DFT results

| Formula | Symmetry | Case | Method | Remark | Result |
|---|---|---|---|---|---|
| K2Sn2AsSb (11-20) surface | P3m1, trigonal | 6.5-Å-thick slab | PBE0@PBE | - | conduction band minimum below the vacuum level 2.47 eV |
| KNaI2 (11-20) surface | R-3m, rhombohedral | 9.4-Å-thick slab | DFT-LDA | - | surface energy γ 0.30 J/m² |
| Ta2W2GeSi7 | Cm | Al substituting for Ge, 1 in 4 | r²SCAN | - | density of electronic states g(E) within roughly 0.4 eV on either side of the Fermi level 0.227 states/eV per atom |
| Bi2Sb2Se3Te3 | C2/m | sheet, 2 layers | PBE+D4 | - | ionisation energy 4.99 eV |
| α-LiBi | - | - | rSCAN | doubtful: it includes the strain energy of another functional's geometry | formation enthalpy -0.39 eV atom⁻¹ |
| BiSb3O2S4 | - | nanosheet | SCAN | doubtful | conduction band minimum below the vacuum level 3.60 eV |
| Ru2RhCo2 (11-20) surface | R3m, rhombohedral | 5.2-Å-thick slab | GGA-PBEsol | - | E_vac − E_F 4.64 eV |
| Al4TeSeS2 | P3m1 | Sn substituting for Al (site 3 of 4), 1 in 16 | TPSS | doubtful | total magnetization of the cell 0.000 μB; largest single-site spin moment (m_max) 0.000 μB |
| AgSn2 | Fm-3m | neutral Sn interstitial, 24-atom cell | GGA-PBEsol | - | density of electronic states g(E) within roughly 0.4 eV on either side of the Fermi level 0.433 states/eV per atom |
| WP2 (tungsten diphosphide) | Cmc2_1, orthorhombic | (010)-oriented surface, 22.2-Å-thick slab | GGA-PBE | - | density of electronic states g(E) within roughly 0.2 eV on either side of the Fermi level 0.282 states/eV per atom |
| LaCu2Pt3 | Cmmm, orthorhombic | - | RPBE | doubtful: it includes the strain energy of another functional's geometry | formation enthalpy -0.63 eV atom⁻¹ |
| LT-TiPtGe (110) surface | - | 8.4-Å-thick slab | optB88-vdW | - | conduction band minimum below the vacuum level 4.46 eV |
| MoReS2Te2 | Cm | sheet, 2 layers | r2SCAN+rVV10 | - | density of electronic states g(E) within roughly 0.2 eV on either side of the Fermi level 0.409 states/eV per atom |
| Li2ZrMoO6 | R3, rhombohedral | neutral Mo_Zr center, 40 atoms/cell | GGA-PBE | - | avg. 1NN radial relaxation around the defect (+ outward, − inward) -0.132 Å; largest atomic shift in the host crystal 0.154 Å |
| Mg2TiGeO6 | R3, rhombohedral | - | SevenNet-l3i5 (machine-learned potential) | - | cell volume per atom 10.3 Å³ per atom |
| D022 VNi3 | I4/mmm | neutral Ni-on-V antisite, 36-atom cell | GGA-PBE | - | density of electronic states g(E) within roughly 0.4 eV on either side of the Fermi level 1.005 states/eV per atom; DOS spin polarization near E_F -1.86 %; total magnetization of the cell 0.986 μB; largest single-site spin moment (m_max) 0.350 μB |